DFT results

Formula  Case  Functional  CN_eff(V)  Average bond length of V [Å]  CN_eff(Hf)  Average bond length of Hf [Å]  CN_eff(O)  Average bond length of O [Å]
V,N-codoped polar orthorhombic HfO₂ (Pca2₁) with V on 6.25% of cation sites and N on 3.12% of anion sites  stress-free, one quasi-random Hf30V2O62N2 cell  r²SCAN+rVV10  3.8  1.831  6.7  2.126  3.4  2.118